| crystal | symmetry | system | functional | remark | result |
|---|---|---|---|---|---|
| amorphous InGaZnO4 (cooled at 3 K/ps) | - | O atom (bonded to 2 Ga and 1 Zn; 3.47 Å from the defect) at an O vacancy (charge +2; the missing O was bonded to 1 Ga and 2 Zn; nearest metals Ga at 2.0 Å, Zn at 2.1 Å, Zn at 2.7 Å, Ga at 3.1 Å and Ga at 3.1 Å) | LAK on r2SCAN geometries | such values missed their lab check; a learned potential made the glass; the structure isn't a minimum in HSE06; includes a lasting rearrangement of the glass | NQCC C_Q for ¹⁷O 4.48 MHz |
| SrCo2Al9 | P6/mmm | r2SCAN structure | HSE06 + Boltzmann transport with a constant mean free path | the same calculation in r2SCAN missed its lab check | ordinary RH (B ∥ a, B → 0, 295 K) 13.0 ×10⁻¹⁰ m³/C; ordinary Hall resistivity per unit field ρH/B at 295 K for weak B along c (negative for electron-like conduction) 6.30 ×10⁻¹⁰ m³/C; direction-averaged ordinary low-field Hall coefficient RH at 295 K (negative for electrons) 10.8 ×10⁻¹⁰ m³/C |
| wurtzite GaN with Mg on 16.7% of the cation sites and Ta on 8.33% of the cation sites | - | stress-free, one quasi-random Ga36Mg8Ta4N48 cell, single domain | DFT-PBEsol | the same calculation in r2SCAN+rVV10 missed its lab check | piezoelectric coefficient d33 5.0 pm/V; piezoelectric coefficient d31 -2.2 pm/V; piezoelectric coefficient d15 -3.4 pm/V; d33,f piezo coefficient of a clamped thin film (c-axis direction) 3.55 pm/V |
| H-terminated Ge(100)-(2×1) (one H per dimer atom) | - | etch step (*Ge)2(*GeH)GeF + HCl(g) → (*Ge)2GeClF + *GeH2 (HCl breaking the Ge-Ge dimer bond), 1.28 nm² surface cell | HSE06-D3(BJ)//r2SCAN+rVV10 | not checked against measurements | ΔE_ads prior to reaction (< 0 when bound) -0.36 eV; ΔE_rxn from isolated reactants to product -0.76 eV |
| rock-salt TaC(001) / bcc W(110) junction | - | written bottom/top, 5:7 surface unit cells matched, mismatch strain up to 0.3%, each crystal twisted by 9° from the previous one (close-packed rows) | LAK + Landauer transport | the same calculation in r2SCAN missed its lab check on sharp joins of pure metals; an idealized interface | resistance–area product (RA) 2.31 fΩ m²; mode-averaged reflection probability of electrons injected from the bottom TaC electrode 69.8 %; R̄ (incident from top W) 59.9 %; Landauer conductance per unit cross-sectional area 0.2802 ×10¹⁵ S/m² |
| gas-phase reaction ZrCp2Me2 + H2O → ZrCp2Me(OH) + CH4 | - | - | ωB97M-V//PBE0-D3(BJ) | not checked against measurements | molar enthalpy of reaction, Δ_rH_m, at 298 K -155.3 kJ mol⁻¹; Gibbs energy change on reaction at 298 K and 1 bar -153 kJ mol⁻¹; Gibbs energy change on reaction at 500 K and 1 bar -151 kJ mol⁻¹; Gibbs energy change on reaction at 700 K and 1 bar -149 kJ mol⁻¹ |
| C at the Cu(111)/Al-terminated wurtzite AlN(0001) coincidence interface | - | one solute atom per 0.72 nm², with AlN strained -2.2% and -2.2% to fit a 13:9 surface-cell match at 13.9° rotation | DFT-r2SCAN | not checked against measurements; an idealized interface, with no sites tried inside the AlN; the conductor would break within itself first | free-surface segregation energy (interstitial, bulk Cu reference, solute on the Cu fracture face, negative = binding) -0.29 eV |
| gas-phase electron-impact dissociative ionization FNO2 + e⁻ → O⁺ + FNO + 2e⁻ | - | - | r2SCAN-D4//ωB97X-D3(BJ) | not checked against measurements | thermochemical onset at 0 K 16.95 eV |
| gaseous TiOCl2⁺ | - | doublet, cation of: dichlorooxotitanium | ωB97X-D3(BJ) | - | Ti Hirshfeld charge 0.97 e; O Hirshfeld charge -0.23 e; Hirshfeld charge on each Cl atom 0.13 e; Hirshfeld spin population ρ_spin(Ti) 0.00; Hirshfeld spin population ρ_spin(O) 0.00; spin population (Hirshfeld) of each chlorine atom 0.50 |
| hydroxylated rutile SnO2(110), with 4.7 terminal OH and 4.7 bridging OH per nm², after replacing 0.8 OH per nm² by F | - | 1.29 nm² surface cell | r2SCAN+rVV10 | sensitive to the slab's thickness | highest occupied energy level in the top half of the slab with respect to vacuum -7.64 eV; LUMO level of the upper half of the slab relative to vacuum -5.38 eV |
| In-Zn-O in the amorphous phase (In:Zn at. ratio 1:3) | - | O atom (bonded to 2 In and 2 Zn; 3.45 Å from the defect) at interstitial H (charge -1; as a hydroxyl; nearest metals Zn at 2.2 Å, In at 2.4 Å, Zn at 2.5 Å, In at 2.6 Å and Zn at 2.6 Å) | DFT-r2SCAN | such values missed their lab check; a learned potential made the glass; it may ionize in a larger cell; metals trap two of the electrons, and in HSE06 such forms are almost never as stable as charge +1; includes a lasting rearrangement of the glass; the sign means little, as η is near 1 | NQCC C_Q for ¹⁷O -3.05 MHz; asymmetry ηQ of the quadrupole coupling tensor 0.94 |
| an adlayer of acac on Al/Co-terminated CoAl(110) | - | 0.91 nm² cell, acac: acetylacetonate | optB88-vdW//rev-vdW-DF2 | not checked against measurements; the surface itself rearranges | average formation energy ΔE_form per adsorbed species at 3.3 adsorbates/nm², with gaseous CH4, H2O and H2 as references 3.57 eV |